With Boltzmann equation in r2SCAN+U, we obtain for PbVO3 (space group P4mm) (remark: without scattering by spins) a κL,max/κL,min at room temperature from the r²SCAN+U phonon BTE of 1.68, a lattice thermal conductivity along the least conductive direction at room temperature (BTE, r2SCAN+U) of 7.83 W m⁻¹ K⁻¹ and an average lattice thermal conductivity at room temperature (r2SCAN+U) of 11.4 W m⁻¹ K⁻¹.
Calculations on NaCrGe2O6 (space group #15) with Boltzmann equation in r2SCAN+U (remark: without scattering by spins) yield a κL,max/κL,min at room temperature from the r²SCAN+U phonon BTE of 1.55, a lattice thermal conductivity along the least conductive direction at room temperature (BTE, r2SCAN+U) of 3.67 W m⁻¹ K⁻¹ and an average lattice thermal conductivity at room temperature (r2SCAN+U) of 4.45 W m⁻¹ K⁻¹.